## amorphous InGaZnO4 cooled from the melt at 270 K/ps, Zn atom (neighbours O at 1.90, 2.01 and 2.04 Å; H at 1.63 Å; nearest metal Zn at 2.68 Å; 1.63 Å from the defect) at an O vacancy holding one H (charge 0; as H on metal; the missing O was bonded to 1 In, 1 Ga and 2 Zn; nearest metals Zn at 1.7 Å, In at 2.1 Å, Ga at 2.3 Å, Zn at 2.4 Å and In at 3.4 Å)
LAK on r2SCAN geometries results
remark: not checked against measurements; a learned potential made the glass; it may ionize in a larger cell; the isotropic part lacks core polarization; this form is never the stable one in HSE06
isotropic ⁶⁷Zn hyperfine coupling: 92.0 MHz
principal ⁶⁷Zn hyperfine value (smallest in size): 87.0 MHz
principal ⁶⁷Zn hyperfine value (middle in size): 88.0 MHz
principal ⁶⁷Zn hyperfine value (largest in size): 100 MHz

## amorphous Ga-Zn mixed oxide with a molar Ga-to-Zn ratio of 1:5, Zn atom (neighbours O at 1.90, 1.99 and 2.06 Å; nearest metal Zn at 2.73 Å; 1.7 Å from the defect) with the most spin in its sphere at an O vacancy (charge +1; the missing O was bonded to 1 Ga and 2 Zn; nearest metals Zn at 1.7 Å, Zn at 1.8 Å, Ga at 2.5 Å, Zn at 2.7 Å and Zn at 2.8 Å)
HSE06 on r2SCAN geometries results
remark: not checked against measurements; a learned potential made the glass; the isotropic part lacks core polarization; this form is never the stable one in HSE06
isotropic ⁶⁷Zn hyperfine coupling: 336 MHz
principal ⁶⁷Zn hyperfine value (smallest in size): 323 MHz
principal ⁶⁷Zn hyperfine value (middle in size): 325 MHz
principal ⁶⁷Zn hyperfine value (largest in size): 360 MHz

## amorphous phase of In-Ga-Zn-O with 1:3:6 cation stoichiometry, Zn atom (neighbours O at 1.85, 1.90 and 2.00 Å; H at 1.81 Å; nearest metal Zn at 2.83 Å; 1.81 Å from the defect) at interstitial H (charge 0; as H on metal; nearest metals Zn at 1.8 Å, Zn at 1.8 Å, Zn at 2.1 Å, Zn at 2.4 Å and Ga at 3.0 Å)
r2SCAN results
remark: a learned potential made the glass; the structure isn't a minimum in HSE06; the isotropic part lacks core polarization; this form is never the stable one in HSE06
isotropic ⁶⁷Zn hyperfine coupling: -26.3 MHz
principal ⁶⁷Zn hyperfine value (smallest in size): -15.2 MHz
principal ⁶⁷Zn hyperfine value (middle in size): -25.9 MHz
principal ⁶⁷Zn hyperfine value (largest in size): -37.9 MHz